1. bare (0001)-oriented ruthenium surface, surface Ru atom (bonded to 9 Ru, and to O and C of the adsorbate; level with the adsorbate-free surface's top heavy atom; one of 2 alike) beside the adsorbed product of the step W(CO)5* → W(CO)4* + CO* (earlier: W(CO)6 dissociates at its bond to CO), surface coverage 0.99 nm⁻²: r²SCAN+rVV10 (remark: the product may have lower forms) minimum Ru–Ru bond length 2.59 Å, longest Ru–Ru bond 2.74 Å, d(Ru–O_ads) 2.19 Å, d(Ru–C_ads) 2.52 Å